Simulation summary

## LaMn₁₂ (I4/mmm)
GGA-PBEsol results
remark: doubtful
volume: 12.0 Å³/atom

## AgTlMnTe₂ (F222), pressure: 2 GPa
r²SCAN results
volume: 27.5 Å³/atom